Computed values

Formula, Symmetry, Case, Functional, Remark, Result
In4P3Sb, P1, "Pb substituting for In (site 1 of 8), 1 in 16", MS1, "doubtful: the moment doesn't fit the electron count, so bands are partly filled on this k-mesh", M_tot per cell 0.667 μB; largest local magnetic moment (spin contribution) 0.079 μB
Fr3FeF6, Fm-3m, "Fe-site Zn, 1/4 substitution", r2SCAN+rVV10, "doubtful: the moment doesn't fit the electron count, so bands are partly filled on this k-mesh", M_tot per cell 14.76 μB; largest local magnetic moment (spin contribution) 4.019 μB
Sr3CoRuO6, R-3c, "Nb substituting for Ru, 1 in 4", HSE, -, M_tot per cell 17 μB; largest local magnetic moment (spin contribution) 2.707 μB
MoVSe4, Pmma, "Cl substituting for Se (next to 1 Mo and 2 V), 6.25% Cl", rVV10, doubtful, M_tot per cell 0.799 μB
Cd4HgS3Te2, Cm, "Sb substituting for Te (site 1 of 2), 1 in 6", vdW-DF, doubtful, M_tot per cell 0.052 μB; largest local magnetic moment (spin contribution) 0.020 μB
tetragonal perovskite SrHfO3, -, "Hf-site Cd, 1/6 substitution", mTASK, -, M_tot per cell 2.022 μB; largest local magnetic moment (spin contribution) 0.339 μB
inverse Heusler Fe2CoGe, -, "Co-site Be, 1/8 substitution", r²SCAN, doubtful, M_tot per cell 45.65 μB
C3N, Cmmm, "neutral vacant N site, 32-atom supercell", rVV10, doubtful: the cell isn't fully relaxed, M_tot per cell 2.998 μB; largest local magnetic moment (spin contribution) 2.834 μB
NiC2N2S2, C2/m, "Ni-site Fe, 1/4 substitution", r2SCAN+rVV10, doubtful, M_tot per cell 10 μB; largest local magnetic moment (spin contribution) 3.273 μB
Ca2Ga2O5, Ima2, "Ga-site Co (4-fold site), 25% Co doping", SCAN, -, M_tot per cell 4 μB; largest local magnetic moment (spin contribution) 2.934 μB
monoclinic LaNbO4, -, "Nb-site Ga, 1/4 substitution", GGA-PBEsol, -, M_tot per cell 2 μB; largest local magnetic moment (spin contribution) 0.427 μB
Zn3Mo2O9, P2_1/m, "Zn-site Re (site 3 of 3), 1/6 substitution", r²SCAN, -, M_tot per cell 1 μB
HgGaTeI, -, "Cd substituting for Ga in a sheet, 1 in 9", SCAN+rVV10, -, M_tot per cell 1 μB; largest local magnetic moment (spin contribution) 0.144 μB
In2Ga2AsSb3, Pm, "neutral As self-interstitial, 32-atom supercell", r²SCAN, -, M_tot per cell 1 μB; largest local magnetic moment (spin contribution) 0.178 μB
PbTi3O7, P2_1/m, "Pb-site In, 1/4 substitution", GGA-PBEsol, doubtful: the cell isn't fully relaxed, M_tot per cell 0.533 μB; largest local magnetic moment (spin contribution) 0.070 μB
Cu2ZnSiS4, Pmn2_1, "Zn-site Bi, 1/4 substitution", r²SCAN, -, M_tot per cell 1 μB; largest local magnetic moment (spin contribution) 0.295 μB
Cs2GeP2, Ibam, "neutral vacant P site, 30-atom supercell", AM05, -, M_tot per cell 1 μB; largest local magnetic moment (spin contribution) 0.277 μB
MgAg2InF7, Imma, "In-site Cd, 1/4 substitution", r2SCAN+D3(BJ)-ATM, -, M_tot per cell 1 μB; largest local magnetic moment (spin contribution) 0.310 μB
In6N4PAs, P3m1, "neutral P-on-In antisite (site 2 of 6), 36-atom cell", MS1, doubtful, M_tot per cell 0.303 μB; largest local magnetic moment (spin contribution) 0.047 μB
Sn3Si4Ge7, R3, "neutral vacant Si site (site 1 of 2), 28-atom supercell", revTPSS, doubtful, M_tot per cell 0.496 μB; largest local magnetic moment (spin contribution) 0.100 μB
CuIn4AlO8, F-43m, "neutral vacant In site, 28-atom supercell", HISS, -, M_tot per cell 3 μB; largest local magnetic moment (spin contribution) 0.973 μB
rhombohedral BaBiO3, R-3, "Mn substituting for Bi (site 2 of 2), 1 in 6", r²SCAN, "doubtful: the moment doesn't fit the electron count, so bands are partly filled on this k-mesh", M_tot per cell 3.075 μB; largest local magnetic moment (spin contribution) 2.808 μB
Mn3Co5Ni2, P4/mmm, "Co-site Ir (site 3 of 3), 20% Ir doping", HSE, not the ground state; doubtful, M_tot per cell 19.91 μB; largest local magnetic moment (spin contribution) 3.854 μB
Ca3Al3Si2NbO14, P321, "Al-site Co, 1/6 substitution", optB88-vdW, -, M_tot per cell 4 μB; largest local magnetic moment (spin contribution) 2.858 μB